First-principles data

compound & symmetry & case & expt. & theory & remark & surface energy [J/m²] \\
\hline
CdHgSTe(11$\bar{2}$0) surface & P3m1 & 6.7 Å film & - & PBE & - & 0.11 \\
ZrO$_{2}$(100) surface & P4$_{2}$/nmc & 10.9 Å film & ZrO2 (tetragonal, P42/nmc): mean surface energy 0.9 J/m² (powder, nanostructure, surface enthalpy, nanocrystalline, area from XRD crystallite size, oxide melt solution calorimetry) & PBEsol & doubtful: it includes the strain energy of another functional's geometry & 1.10 \\
ScTaB$_{2}$(100) surface & Pmn2$_{1}$ & 9.4 Å film & - & PBEsol & - & 2.92 \\
Zr$_{2}$CO(10$\bar{1}$0) surface & R$\bar{3}$m & 4.7 Å film & - & SevenNet-0 (machine-learned potential) & - & 1.91 \\
Ni$_{2}$GeSi(001) surface & P2$_{1}$ & 4.6 Å film & - & PBE & doubtful: it includes the strain energy of another functional's geometry & 0.71 \\
Ta$_{2}$NbN$_{3}$(10$\bar{1}$0) surface & P$\bar{6}$2m & 4.5 Å film & - & optB88-vdW & doubtful: it includes the strain energy of another functional's geometry & 3.65 \\
α-SnS(010) surface & - & 4.0 Å film & - & PBE & - & 0.23 \\
body-centered cubic Ta(001) surface & - & 10.0 Å film & Ta (bcc, Im-3m): mean surface energy 2.8 J/m² & PBEsol & - & 2.76 \\
GaAl$_{2}$As$_{3}$(100) surface & Imm2 & 4.1 Å film & - & LDA & doubtful: it includes the strain energy of another functional's geometry & 0.75 \\
MnAu2Al & Fm-3m & (110) surface, 4.4 Å film & - & MACE-MPA-0 (machine-learned potential) & - & 0.84 \\
ilmenite KSbO$_{3}$(10$\bar{1}$1) surface & - & 18.2 Å film & - & r²SCAN & - & 0.73 \\
bcc Fe(111) surface & - & 5.7 Å film & Fe (bcc, Im-3m): mean surface energy 2.1 J/m² & PBEsol & doubtful: it includes the strain energy of another functional's geometry & 3.42 \\
HfMoSi & Pnma & (001) surface, 8.1 Å film & - & PBEsol & - & 2.67 \\
CsGaS2-mC16 & C2/c & (001) surface, 5.5 Å film & - & PBE+D3(BJ) & doubtful: it includes the strain energy of another functional's geometry & 0.43 \\
rutile GeO2 & P42/mnm & (101) surface, 4.8 Å film & - & r²SCAN & - & 1.23 \\
orthorhombic ZnGeN2 & Pna21 & (100) surface, 5.4 Å film & - & PBE & doubtful: it includes the strain energy of another functional's geometry & 1.43 \\
CdHgSe$_{2}$(11$\bar{2}$0) surface & P3m1 & 4.4 Å film & - & MACE-MPA-0 (machine-learned potential) & - & 0.13 \\
NiSi$_{2}$(111) surface & Fm$\bar{3}$m & 6.2 Å film & - & MACE-MPA-0 (machine-learned potential) & - & 1.11 \\
In$_{2}$Al$_{2}$S$_{5}$O(100) surface & C2 & 18.1 Å film & - & PBEsol & - & 0.54 \\
CsKO & F-43m & (110) surface, 7.0 Å film & - & LDA & - & 0.31 \\
ThFe2CSi & Cmcm & (100) surface, 3.9 Å film & - & MACE-MPA-0 (machine-learned potential) & - & 1.78 \\
hexagonal Sc₂OSSe & P6₃mc & (112̄0) surface plane, 5.3 Å thick film & - & PBEsol & - & 0.90 \\
CuPt-ordered AlGaAs2 & R3m & (11-20) surface, 6.0 Å film & - & r²SCAN & doubtful: it includes the strain energy of another functional's geometry & 0.84 \\
LiScTe$_{4}$(001) surface & P2$_{1}$/c & 13.9 Å film & - & PET-OMAD-S (machine-learned potential) & - & 0.30 \\